{"formula": "gas-phase ion-pair formation e⁻ + GaMe2(OH) → GaMe2⁺ + OH⁻ + e⁻", "xc": "CCSD(T)//ωB97X-D3(BJ)", "remark": "not checked against measurements", "thermochemical threshold energy at 0 K [eV]": 8.94}
{"formula": "the gas-phase ion-pair formation e⁻ + RuCpEt(CO) → RuEt(CO)⁺ (rearranged) + Cp⁻ + e⁻", "xc": "r2SCAN-D4//ωB97X-D3(BJ)", "remark": "not checked against measurements; a ground state's spin is unsure", "thermochemical threshold energy at 0 K [eV]": 9.23}
{"formula": "dissociative ionization of gas-phase MoCl3 by electron impact to give MoCl2⁺ + Cl + 2e⁻", "xc": "r2SCAN-D4//ωB97X-D3(BJ)", "remark": "not checked against measurements", "thermochemical threshold energy at 0 K [eV]": 12.57}
{"formula": "gas-phase dissociative electron attachment e⁻ + HfCp(OMe)2 → HfCp(OMe)⁻ + OCH3", "xc": "r2SCAN-D4//ωB97X-D3(BJ)", "remark": "not checked against measurements", "thermochemical threshold energy at 0 K [eV]": 4.70}
{"formula": "gas-phase dissociative electron attachment e⁻ + MoEt → Mo + C2H5⁻", "xc": "B2GP-PLYP-D3(BJ)//ωB97X-D3(BJ)", "remark": "not checked against measurements", "thermochemical threshold energy at 0 K [eV]": 2.26}
{"formula": "gas-phase dissociative electron attachment e⁻ + (SiMeCl2)2 → CH3SiClSiCl2CH3⁻ + Cl", "case": "parent molecule: 1,1,2,2-tetrachloro-1,2-dimethyldisilane", "xc": "r2SCAN-D4//ωB97X-D3(BJ)", "remark": "not checked against measurements", "thermochemical threshold energy at 0 K [eV]": 2.49}
{"formula": "gas-phase DEA reaction e⁻ + GaO → Ga⁻ + O", "xc": "CCSD(T)//ωB97X-D3(BJ)", "remark": "not checked against measurements; an atom's spin-orbit lowering may be too small", "thermochemical threshold energy at 0 K [eV]": 3.88}
{"formula": "gas-phase ion-pair dissociation e⁻ + TiCl3Br → TiCl2Br⁺ + Cl⁻ + e⁻", "xc": "CCSD(T)//ωB97X-D3(BJ)", "remark": "not checked against measurements; some of this molecule's thresholds have a large triples correction", "thermochemical threshold energy at 0 K [eV]": 9.19}
{"formula": "gas-phase formation of the bare Bi⁺ ion via e⁻ + Bi(SH) → Bi⁺ + SH + 2e⁻", "xc": "ωB97M-V//ωB97X-D3(BJ)", "remark": "not checked against measurements; an atom's spin-orbit lowering may be too small", "thermochemical threshold energy at 0 K [eV]": 9.52}
{"formula": "gas-phase dissociative electron attachment e⁻ + PMe2(NEt2) → PMe2 + NEt2⁻", "xc": "ωB97M-V//ωB97X-D3(BJ)", "remark": "not checked against measurements", "thermochemical threshold energy at 0 K [eV]": 2.29}
{"formula": "gas-phase ion-pair formation e⁻ + MgH(NMe2) → Mg(NMe2)⁺ + H⁻ + e⁻", "xc": "B2GP-PLYP-D3(BJ)//ωB97X-D3(BJ)", "remark": "not checked against measurements; a ground state's spin is unsure", "thermochemical threshold energy at 0 K [eV]": 9.21}
{"formula": "the gas-phase dissociative ionization e⁻ + SnH2(OH)2 → SnH(OH)2 + H⁺ + 2 e⁻", "xc": "ωB97M-V//ωB97X-D3(BJ)", "remark": "not checked against measurements", "thermochemical threshold energy at 0 K [eV]": 16.53}
{"formula": "the gas-phase ion-pair formation e⁻ + MoF3(NH2) → MoF3⁺ + NH2⁻ + e⁻", "xc": "B2GP-PLYP-D3(BJ)//ωB97X-D3(BJ)", "remark": "not checked against measurements", "thermochemical threshold energy at 0 K [eV]": 11.77}
{"formula": "gas-phase electron-impact dissociative ionization e + FeI2(CO) → FeI2⁺ + CO + 2e", "xc": "PBE0-D3(BJ)//ωB97X-D3(BJ)", "remark": "not checked against measurements; a ground state's spin is unsure", "thermochemical threshold energy at 0 K [eV]": 9.78}
{"formula": "gas-phase dissociative electron attachment e⁻ + HNEtMe → CH2NHMe + CH3⁻", "case": "parent molecule: ethylmethylamine", "xc": "B2GP-PLYP-D3(BJ)//ωB97X-D3(BJ)", "remark": "not checked against measurements", "thermochemical threshold energy at 0 K [eV]": 3.39}
{"formula": "gas-phase dissociative ionization e⁻ + Co(MeCp)(CO) → Co(MeCp) + CO⁺ + 2 e⁻", "xc": "PBE0-D3(BJ)//ωB97X-D3(BJ)", "remark": "not checked against measurements", "thermochemical threshold energy at 0 K [eV]": 16.16}
{"formula": "gas-phase dissociative electron attachment e⁻ + AlH(OMe) → Al(OMe) + H⁻", "xc": "CCSD(T)//ωB97X-D3(BJ)", "remark": "not checked against measurements", "thermochemical threshold energy at 0 K [eV]": 0.69}
{"formula": "F atom elimination from WF3Cl upon gas-phase electron capture to leave the WF2Cl⁻ anion", "xc": "CCSD(T)//ωB97X-D3(BJ)", "remark": "not checked against measurements; a ground state's spin is unsure", "thermochemical threshold energy at 0 K [eV]": 3.74}
{"formula": "gas-phase dipolar dissociation e⁻ + ZrCl4(NH3) → ZrCl4⁻ + NH3⁺ + e⁻", "xc": "PBE0-D3(BJ)//ωB97X-D3(BJ)", "remark": "not checked against measurements", "thermochemical threshold energy at 0 K [eV]": 9.36}
{"formula": "H atom elimination from ZnH(SH) upon gas-phase electron capture to leave the Zn(SH)⁻ anion", "xc": "CCSD(T)//ωB97X-D3(BJ)", "remark": "not checked against measurements", "thermochemical threshold energy at 0 K [eV]": 1.59}
{"formula": "gas-phase dissociative electron attachment e⁻ + TiCl3(NHtBu) → TiCl3 + NHtBu⁻", "xc": "B2GP-PLYP-D3(BJ)//ωB97X-D3(BJ)", "remark": "not checked against measurements", "thermochemical threshold energy at 0 K [eV]": 2.88}
{"formula": "gas-phase ion-pair formation e⁻ + GaH2(OEt) → GaH2⁻ + OEt⁺ (rearranged) + e⁻", "xc": "CCSD(T)//ωB97X-D3(BJ)", "remark": "not checked against measurements", "thermochemical threshold energy at 0 K [eV]": 9.26}
{"formula": "the gas-phase dissociative ionization e⁻ + SiH3(NHMe) → SiH2(NHMe) + H⁺ + 2 e⁻", "xc": "B2GP-PLYP-D3(BJ)//ωB97X-D3(BJ)", "remark": "not checked against measurements", "thermochemical threshold energy at 0 K [eV]": 17.31}
{"formula": "gas-phase negative ion formation via e⁻ + CrBr4 → CrBr3 + Br⁻", "xc": "ωB97M-V//ωB97X-D3(BJ)", "remark": "not checked against measurements; unsure, as CCSD(T) disagrees", "thermochemical threshold energy at 0 K [eV]": -1.63}
{"formula": "gas-phase ion-pair dissociation e⁻ + TiCl4(PH3) → TiCl3(PH3)⁺ + Cl⁻ + e⁻", "xc": "PBE0-D3(BJ)//ωB97X-D3(BJ)", "remark": "not checked against measurements", "thermochemical threshold energy at 0 K [eV]": 7.24}
{"formula": "the gas-phase ion-pair formation e⁻ + IrCp(CO)(py) → IrCp(CO)⁻ + pyridine⁺ + e⁻", "case": "py: pyridine", "xc": "PBE0-D3(BJ)//ωB97X-D3(BJ)", "remark": "not checked against measurements", "thermochemical threshold energy at 0 K [eV]": 9.24}
{"formula": "gas-phase dissociative ionization e⁻ + WOCl4(NCMe) → WOCl3(NCMe)⁺ + Cl + 2 e⁻", "case": "NCMe: acetonitrile", "xc": "B2GP-PLYP-D3(BJ)//ωB97X-D3(BJ)", "remark": "not checked against measurements", "thermochemical threshold energy at 0 K [eV]": 10.01}
{"formula": "gas-phase electron-impact dissociative ionization GeBr2I2 + e⁻ → I⁺ + GeBr2I + 2e⁻", "xc": "CCSD(T)//ωB97X-D3(BJ)", "remark": "not checked against measurements", "thermochemical threshold energy at 0 K [eV]": 12.61}
{"formula": "the gas-phase ion-pair formation e⁻ + MoCl(CO)2 → Mo(CO)2⁺ + Cl⁻ + e⁻", "xc": "B2GP-PLYP-D3(BJ)//ωB97X-D3(BJ)", "remark": "not checked against measurements; a ground state's spin is unsure", "thermochemical threshold energy at 0 K [eV]": 7.79}
{"formula": "the gas-phase dissociative ionization e⁻ + WOI → WO⁺ + I + 2 e⁻", "xc": "r2SCAN-D4//ωB97X-D3(BJ)", "remark": "not checked against measurements", "thermochemical threshold energy at 0 K [eV]": 11.15}
{"formula": "ionizing electron–W(CO)4(PF3) collision producing W(CO)3(PF3) + CO⁺ + 2e in the gas phase", "xc": "ωB97M-V//ωB97X-D3(BJ)", "remark": "not checked against measurements", "thermochemical threshold energy at 0 K [eV]": 16.08}
{"formula": "gas-phase ion-pair formation e⁻ + SnCl3(NHtBu) → SnCl3⁻ + NHtBu⁺ (rearranged) + e⁻", "xc": "ωB97M-V//ωB97X-D3(BJ)", "remark": "not checked against measurements", "thermochemical threshold energy at 0 K [eV]": 3.72}